DFT results

interstitial Mo in amorphous TiB₂, relaxed from the largest voids, site-averaged
functional: r2SCAN
remark: a learned potential made the glass
net atomic charge of Mo from Bader analysis, saddle point of the easiest hop: 0.54 e
atoms-in-molecules (AIM) volume of Mo at the saddle of the easiest diffusion jump: 15.4 Å^3
magnetic moment of Mo at the easiest hop's saddle: 0.0 μB
distance from Mo to its nearest atom at the easiest hop's saddle: 2.13 Å

intermediate of the gas-phase ligand exchange Nb((CH3)3CN)(N(CH3)2)3 + SiH2Cl2 → Nb((CH3)3CN)(N(CH3)2)2Cl + SiH2ClN(CH3)2, singlet spin state, has both the bonds the reaction breaks and those it forms, lies off the path
functional: r2SCAN-D4//ωB97X-D3(BJ)
remark: not checked against measurements
enthalpy change from the free reactants at 298 K: -37.0 kJ mol⁻¹

pristine W(110), HfCl4 adsorbed on a full inhibitor layer of 1,2,4-triazole (bound by triazole → C2H3N3*; 2.7 per nm²), less one molecule per cell,, 1.48 nm² supercell
functional: r2SCAN+rVV10
remark: not checked against measurements
adsorption energy of the intact molecule, negative when bound: -3.39 eV

WCl₆ on clean Si(100)-p(2×2) with buckled dimers, molecular adsorption, coverage 0.85 nm⁻²
functional: rev-vdW-DF2//r2SCAN+rVV10
remark: the same calculation in r2SCAN+rVV10 missed its lab check; partly dissociated, with a bond stretched by over 18%; at best metastable, as a reacted form is lower in r2SCAN+rVV10
E_slab+ads − E_slab − E_ads,free: -2.72 eV

amorphous indium gallium oxide with an atomic In:Ga ratio of 1:2, O atom (bonded to 1 In and 2 Ga at 1.84 to 2.10 Å), quenched, defect-free, sample ID 1
functional: HSE06 on r2SCAN geometries
remark: such values missed their lab check; a learned potential made the glass
C_Q(¹⁷O): 4.47 MHz

InGaZnO4 (R3m) with Al on 6.25% of the Ga sites (7.7×10²⁰ cm⁻³), crystal with Ga and Zn in separate layers, periodic array of neutral dopants, at the undoped r2SCAN lattice, no spin-orbit coupling
functional: r2SCAN
remark: not checked against measurements
root-mean-square matrix element for electron scattering by dopants, multiplied by the cell volume, at wavevector transfer 0.60 Å⁻¹ and 1.09 eV from the band edge: 34 eV Å³

amorphous InGaZnO4, Zn atom (bonded to 4 O; 2.69 Å from the defect) at an O vacancy (charge 0; the missing O was bonded to 2 In and 1 Zn; nearest metals Zn at 1.7 Å, In at 1.8 Å, In at 2.2 Å, Zn at 2.7 Å and Zn at 3.1 Å)
functional: LAK on r2SCAN geometries
remark: such values missed their lab check; a learned potential made the glass
⁶⁷Zn NQCC (C_Q): 24.9 MHz

the reaction cyclo[CH(O)CH2CH2CHCHCH2CH2CH]* + O* → cyclo[CCH(O)CH2CH2CHCHCH2CH2]* + OH* on Ir(111)
functional: harmonic transition-state theory on RPBE//rev-vdW-DF2
base-10 logarithm of the per-site forward rate constant in s⁻¹ at 200 °C and unit coverages: 3.7
base-10 logarithm of the per-site forward rate constant in s⁻¹ at 300 °C and unit coverages: 5.4
base-10 logarithm of the per-site forward rate constant in s⁻¹ at 400 °C and unit coverages: 6.7
log10 k_b (s⁻¹ per site, unit coverages) at 300 °C: 3.2